DFT results

Mg₃RhGa in Cmcm
functional: r2SCAN
width of the photon-energy range with hyperbolic dispersion: 0.00 eV
absorptive part ε_2 of the interband dielectric function averaged from 800 to 2500 nm: 34